First-principles data

compound	symmetry	system	functional	result
BaPr₃Cu₄	R3̄m	element: Ba	a learned potential, harmonic, on a structure that the potential relaxed and DFT didn't	wavenumber of the lowest-lying q = 0 optical phonon computed with an ML potential (negative for an unstable mode) 31 1/cm; ML-potential frequency of the top Gamma-point phonon excluding the LO shift 209 1/cm; lowest cell-doubling zone-boundary phonon frequency (MLIP, imaginary modes shown as negative) 13 1/cm; largest imaginary phonon frequency from a machine-learning potential (given as negative, 0 if none) 0 1/cm; upper limit of the phonon spectrum predicted by an ML potential 223 1/cm; MLIP-predicted mean phonon wavenumber 108 1/cm
Ba₂CaAl₂TiB₂O₁₀F₂	Amm2	-	a learned potential, harmonic, on a structure that the potential relaxed and DFT didn't	wavenumber of the lowest-lying q = 0 optical phonon computed with an ML potential (negative for an unstable mode) 74 1/cm; ML-potential frequency of the top Gamma-point phonon excluding the LO shift 1367 1/cm; lowest cell-doubling zone-boundary phonon frequency (MLIP, imaginary modes shown as negative) -74 1/cm; largest imaginary phonon frequency from a machine-learning potential (given as negative, 0 if none) -74 1/cm; upper limit of the phonon spectrum predicted by an ML potential 1407 1/cm
SnSbSeSF	C2/m	-	a learned potential, harmonic, on a structure that the potential relaxed and DFT didn't	wavenumber of the lowest-lying q = 0 optical phonon computed with an ML potential (negative for an unstable mode) 11 1/cm; ML-potential frequency of the top Gamma-point phonon excluding the LO shift 373 1/cm; lowest cell-doubling zone-boundary phonon frequency (MLIP, imaginary modes shown as negative) -12 1/cm; largest imaginary phonon frequency from a machine-learning potential (given as negative, 0 if none) -12 1/cm; upper limit of the phonon spectrum predicted by an ML potential 397 1/cm
(SF3)(BF4)	I23	-	a learned potential, harmonic, on a structure that the potential relaxed and DFT didn't	wavenumber of the lowest-lying q = 0 optical phonon computed with an ML potential (negative for an unstable mode) 37 1/cm; ML-potential frequency of the top Gamma-point phonon excluding the LO shift 1205 1/cm; lowest cell-doubling zone-boundary phonon frequency (MLIP, imaginary modes shown as negative) -6 1/cm; upper limit of the phonon spectrum predicted by an ML potential 1229 1/cm
ordered Na₁.₅Li₀.₅Mg₂AlP₃O₁₂	C2	element: Li	a learned potential, harmonic, on a structure that the potential relaxed and DFT didn't	wavenumber of the lowest-lying q = 0 optical phonon computed with an ML potential (negative for an unstable mode) 48 1/cm; ML-potential frequency of the top Gamma-point phonon excluding the LO shift 1200 1/cm; lowest cell-doubling zone-boundary phonon frequency (MLIP, imaginary modes shown as negative) -7 1/cm; upper limit of the phonon spectrum predicted by an ML potential 1220 1/cm
Sc₉V₃Mo₈Ge₄Si₁₂	Pm	element: Ge	a learned potential, harmonic, on a structure that the potential relaxed and DFT didn't	wavenumber of the lowest-lying q = 0 optical phonon computed with an ML potential (negative for an unstable mode) 87 1/cm; ML-potential frequency of the top Gamma-point phonon excluding the LO shift 431 1/cm; lowest cell-doubling zone-boundary phonon frequency (MLIP, imaginary modes shown as negative) 52 1/cm; largest imaginary phonon frequency from a machine-learning potential (given as negative, 0 if none) 0 1/cm; upper limit of the phonon spectrum predicted by an ML potential 435 1/cm; MLIP-predicted mean phonon wavenumber 257 1/cm
Sc₃Pt₈Ga₁₉	P6₃/mmc	element: Sc	a learned potential, harmonic, on a structure that the potential relaxed and DFT didn't	wavenumber of the lowest-lying q = 0 optical phonon computed with an ML potential (negative for an unstable mode) 40 1/cm; ML-potential frequency of the top Gamma-point phonon excluding the LO shift 265 1/cm; lowest cell-doubling zone-boundary phonon frequency (MLIP, imaginary modes shown as negative) 23 1/cm; largest imaginary phonon frequency from a machine-learning potential (given as negative, 0 if none) 0 1/cm; upper limit of the phonon spectrum predicted by an ML potential 266 1/cm; MLIP-predicted mean phonon wavenumber 150 1/cm